[r2SCAN] magnesium aluminate spinel (Fd-3m), substitutional Ge impurity at the Mg site (Ge_Mg): Bader charge of the Ge atom (defect charge +2) = 2.47 e, Bader charge of the Ge atom (defect charge 0) = 1.37 e
[r²SCAN+rVV10] aluminum antimonide, substitutional Ge impurity at the Al site (Ge_Al) (remark: this charge state isn't settled): Bader charge of the Ge atom (defect charge +1) = 0.06 e, Bader charge of the Ge atom (defect charge -1) = 0.07 e